DFT results

At the SevenNet-l3i5+D3(BJ) (machine-learned potential) level, BeHg<sub>5</sub>Te<sub>6</sub> (Cm) shows a lowest optical phonon frequency at Γ (imaginary shown as negative) of 12.32 cm^-1. At the PET-OMat-S (machine-learned potential) level, Mn replacing Al (Mn<sub>Al</sub>) (next to 9 Al and 3 Mo) in MoAl<sub>5</sub> (C2/c) (1-in-30 replacement) shows an energy of substitution of 0.47 eV. According to PBEsol, a neutral Te vacancy defect (Vac<sub>Te</sub>) (site 1 of 3) in Cd<sub>6</sub>STe<sub>5</sub> (C222) (24-atom supercell, referenced to the pure elements) has an energy of formation of 2.44 eV. At the r2SCAN level, LiFeTi2O6 (R3) (remark: not the ground state; doubtful) shows an electron effective mass m* of 3.44 m₀. According to PBEsol, Fe substituting for Co (next to 8 Co and 4 Cu) in Co5NiCu2 (Pmm2) (1 in 20) has a cell parameter a of 2.474 Å, a cell parameter along the b axis of 8.086 Å, a lattice constant c of 4.257 Å, an average bond length at the dopant site (12 nearest neighbors) of 2.466 Å and a relative change in volume per atom of 0.259 %. According to HSE06, the (10-10) surface of Y4Zn3Sn (R-3m) (5.8 Å film) (remark: doubtful: it includes the strain energy of another functional's geometry) has a surface energy γ of 1.21 J m-2. At the HSE06 level, Nb replacing Ta (Nb<sub>Ta</sub>) in Ta<sub>3</sub>W<sub>2</sub>Mo<sub>3</sub> (R-3m) (1-in-12 replacement) shows a near-Fermi-level density of states (DOS, window half-width ≈ 0.4 eV) of 0.466 states/eV per atom. At the WC level, neutral N in an interstitial position (N<sub>i</sub>) in Ag<sub>2</sub>Cu<sub>7</sub> (C2/m) (27 atoms per supercell) shows a near-Fermi-level density of states (DOS, window half-width ≈ 0.4 eV) of 0.283 states/eV per atom. At the r2SCAN level, the Pd<sub>5</sub>Sn(110) surface (Cmme) (thickness t = 6.8 Å) shows a near-Fermi-level density of states (DOS, window half-width ≈ 0.2 eV) of 0.863 states/eV per atom. At the HISS level, the BaAgSi(11-20) surface (P6<sub>3</sub>/mmc) (thickness t = 6.6 Å) shows a calculated bandgap of 0.00 eV. At the rVV10 level, S replacing I (S<sub>I</sub>) (site 1 of 2) in H<sub>2</sub>I<sub>3</sub> (Fdd2) (1-in-18 replacement) (remark: doubtful) shows an energy of substitution of 0.87 eV. At the r²SCAN+D3(BJ) level, VSnPtS<sub>6</sub> (Cm) shows a net magnetization of 0.12 μB/atom. At the PET-OMat-S (machine-learned potential) level, Ir2Pt (Cmcm) shows a volume per atom of 14.9 Å3/atom. According to LDA, Janus SnSSe (P3m1) (remark: doubtful: it includes the strain energy of another functional's geometry) has a formation energy per atom of -0.41 eV atom⁻¹. At the HSE06 level, ZnAg (Fd-3m) shows a calculated bandgap of 0.00 eV. Experiment gives ZnAg (phase not stated) a band gap of 0 eV (metallic, no gap). At the SCAN level, V substituting for Ge in α-quartz GeO2 (P3121) (1 in 9) shows a total spin moment per cell of 1 μB and a highest spin magnetic moment among all atomic sites of 0.922 μB.